DFT results

purple gold (Fm-3m, #225), C at a vacancy of Au near Au on Al's site | GGA-PBEsol (remark: not checked against measurements) | formation energy relative to that of C on Al's site: -1.75 eV